Calculated properties

According to sX-LDA, the (001) surface of CsInBr3 (space group P-1) (8.7 Å film) has an ionization potential (IP) of 6.31 eV.
According to HSE06@PBE, a neutral Te-site vacancy (V$_{Te}$) (site 2 of 3) in a sheet of ordered Sb$_2$Se$_{0.5}$Te$_{2.5}$ (20-site supercell) (remark: doubtful) has an ionization potential (IP) of 4.63 eV.
At the r²SCAN level, a (010)-oriented Cd$_3$Se$_2$Te surface (space group Imm2, orthorhombic) (film thickness 13.2 Å) shows an ionization potential (IP) of 5.63 eV.
At the r²SCAN+rVV10 level, a 2D sheet of AuCoF$_6$ (space group P$\bar{1}$, triclinic) (number of layers: 1) shows an ionization potential (IP) of 8.71 eV.
At the PBEsol level, a (110)-oriented RbKMnF$_6$ surface (space group F$\bar{4}$3m, cubic) (film thickness 5.9 Å) shows an ionization potential (IP) of 6.98 eV.
At the HISS level, a neutral O vacancy in a sheet of CaO4Cl2 (28-atom cell) (remark: doubtful) shows an ionization potential (IP) of 6.19 eV.
At the vdW-DF-C09 level, a (010)-oriented CaBi$_2$O$_4$ surface (space group C2/m, monoclinic) (film thickness 8.8 Å) shows an ionization potential (IP) of 4.71 eV.
According to PBEsol, the (010) surface of LaCuO3 (space group Ama2) (12.7 Å film) has an ionization potential (IP) of 4.74 eV.
At the HSE06 level, the (001) surface of In2S2Se (space group C2/c) (6.0 Å film) shows an ionization potential (IP) of 6.21 eV.
According to HSE06, the (010) surface of MgZn3O4 (space group P21/m) (7.5 Å film) has an ionization potential (IP) of 5.60 eV.
At the rMS-RPBEl level, a (10$\bar{1}$1)-oriented Hf$_2$CN$_4$ surface (space group P$\bar{3}$m1, trigonal) (film thickness 5.7 Å) shows an ionization potential (IP) of 5.43 eV.
At the LDA level, a (010)-oriented ordered K$_{0.5}$Na$_{0.5}$TlO surface (space group Cm, monoclinic) (film thickness 7.1 Å) shows an ionization potential (IP) of 4.10 eV.
At the HSE06 level, a (110)-oriented SrCaZnAs$_2$ surface (space group Cmc2$_1$, orthorhombic) (film thickness 8.2 Å) shows an ionization potential (IP) of 3.54 eV.
At the r²SCAN-L level, a (11$\bar{2}$0)-oriented Na$_4$AgI$_5$ surface (space group R$\bar{3}$m, rhombohedral) (film thickness 6.7 Å) shows an ionization potential (IP) of 5.02 eV.
At the r²SCAN level, a (11$\bar{2}$0)-oriented FrK$_2$H$_3$ surface (space group P$\bar{3}$m1, trigonal) (film thickness 4.1 Å) shows an ionization potential (IP) of 3.56 eV.
According to PBEsol, a (11$\bar{2}$0)-oriented NaNiO$_6$I surface (space group P312, trigonal) (film thickness 9.9 Å) has an ionization potential (IP) of 6.72 eV.
According to r²SCAN+D3(BJ), a sheet of CaHI (space group P4/nmm) (3 layers) has an ionization potential (IP) of 6.61 eV.
At the HSE06 level, a (010)-oriented TlHClBr surface (space group Cm, monoclinic) (film thickness 15.0 Å) shows an ionization potential (IP) of 6.61 eV.
According to WC, Po substituting for Te in a sheet of TeSe2 (1 in 12) (remark: doubtful: the cells may differ in a second way, such as a distortion that only some of them made, so their differences needn't come from the stated change) has an ionization potential (IP) of 5.47 eV.
At the TASK level, a (001)-oriented BaCdS$_2$ surface (space group Pnma, orthorhombic) (film thickness 13.8 Å) shows an ionization potential (IP) of 6.11 eV.
According to LDA, a (11$\bar{2}$0)-oriented ordered MgSe$_{0.5}$Te$_{0.5}$ surface (space group P3m1, trigonal) (film thickness 13.2 Å) has an ionization potential (IP) of 6.06 eV.
At the PBEsol level, a (100) film of KNa2VO4 (about 14 Å thick (on the ordered crystal's own axes), with S for the outermost O) shows an ionization potential (IP) of 6.37 eV.
At the r²SCAN level, a (100)-oriented ordered CuIn$_{0.5}$Al$_{0.5}$Te$_2$ surface (space group I$\bar{4}$2m, tetragonal) (film thickness 9.1 Å) shows an ionization potential (IP) of 4.73 eV.
At the PBEsol level, the (11-20) surface of RbGeSbBr6 (space group P312) (3.6 Å film) shows an ionization potential (IP) of 6.08 eV.